DFT results

When RuO4 adsorbed on an amorphous SiO2 surface with 2.1 –OTMS and 2.1 OH per nm² (adsorbed without dissociation, 0.69/nm²) is calculated with ωB97M-V//r²SCAN+rVV10 (remark: not checked against measurements; distant slab atoms move, so it may depend on the cell's size; one small patch, and a learned potential made the glass; the surface is metastable, as it has a lower form; at best metastable, as a reacted form is lower in r2SCAN+rVV10), the adsorbate binding energy Eb (more negative = stronger binding) is -0.54 eV.